{"compound": "α-quartz SiO2(0001) with 9.7 geminal silanols per nm²", "system": "surface Si atom (bonded to 3 O, and to O of the adsorbate; 0.6 Å below the adsorbate-free surface's top heavy atom) beside adsorbed atomic O, coverage 0.70 per nm²", "method": "r2SCAN+rVV10", "remark": "at best metastable, as a reacted form is lower; a bond of the surface opens", "smallest bonded Si–O distance [Å]": 1.61, "longest Si–O bond length [Å]": 1.63, "Si–O bond length to the adsorbate [Å]": 1.67}